Computed values

With r2SCAN, we obtain for Na5InS4 in P21/m a formation energy per atom of -1.23 eV/atom.

With r2SCAN+rVV10, we obtain for Cs2Te in Pnma a density of 4.48 g/cm³, a ΔE vs. competing phases of -164 meV/atom and an E_coh of 2.61 eV/atom. Experimentally, Cs2Te (Pnma) has a density of 4.3 g/cm³ (pycnometric).

Calculations on La3SnTe2 in C2/c with r2SCAN+rVV10 yield a density of 6.34 g/cm³, a ΔE vs. competing phases of -13 meV/atom, an E_coh of 5.13 eV/atom and an electronic DOS g(EF) of 0.37 per eV per atom.

Calculations on TcGa31Sb8As24 in R3m with r2SCAN+rVV10 yield a modulus of rigidity of 43 GPa and a tensile modulus of 106 GPa.

With BEEF-vdW, on RPBE's structures, we obtain for the (130) facet of Mo3CoB3 in Cmcm a BEEF-vdW adsorption energy of CO of -1.88 eV.

Calculations on Sr15Cu8SnO24 in P1 with r2SCAN+U yield a formation energy per atom of -2.28 eV/atom.

Calculations on NdCo2Ga3 in Cmcm with r2SCAN yield a modulus of rigidity of 57 GPa and a tensile modulus of 146 GPa.

Calculations on βII-dilithium manganese silicate with r2SCAN yield a maximum on-site magnetic moment of 4.02 Bohr magnetons, a net magnetization of 0.00 T and a magnetic energy difference ΔE = E_other − EFM (lowest-energy other order) of -9 meV per magnetic atom.

Calculations on Sc2SbTe in R-3m with r2SCAN+rVV10 yield a volume per atom of 25.2 A^3/atom.

Calculations on Ca12PtV7O32 in P1 with r2SCAN yield a modulus of rigidity of 29 GPa and a tensile modulus of 78 GPa.

With r2SCAN, we obtain for NiPt15Si8 in I-4m2 a density of 14.55 g/cm³, a ΔE vs. competing phases of 9 meV/atom, an E_coh of 6.05 eV/atom and an electronic DOS g(EF) of 0.26 per eV per atom.

With RPA, on RPBE's structures, we obtain for the (110) surface of RhCuAl2 in Fm-3m (sites: 2) a RPA adsorption energy of CO of -0.74 eV.

Calculations on the (021) facet of Zn15PtO16 in Cm with r2SCAN (remark: may be polar) yield a surface energy per unit area of 1.04 J m-2.

With r2SCAN+U (on a learned potential's structures, which DFT didn't relax again where its forces were small, with any size correction from that potential's own relaxations), we obtain for BaCu3Sn4O12 in Im-3 a V_O hopping barrier E_mig for the easiest percolating pathway of 1.00 eV.

Calculations on the (116) facet of ZrInAl in I41/amd with r2SCAN (remark: on (116), N next to Zr, H to Al and Zr) yield a r2SCAN E_act for surface dissociation of NH3 (gas-phase initial state) of 0.03 eV, an energy barrier for NH3 dissociation from the molecularly adsorbed state (r²SCAN) of 1.17 eV, a TS energy for NH3 bond scission calculated with the r2SCAN meta-GGA of 0.031 eV and a r2SCAN final-state (FS) energy of NH3 split into neighbouring adsorbates of -1.35 eV.

Calculations on Eu4H9 in I4/mmm with r2SCAN yield a net spin moment of 2.07 μB per atom.